DFT results

Within r²SCAN, Mg2AcSi2 (P4/mmm, No. 123) is found to have a formation enthalpy of -0.48 eV atom⁻¹.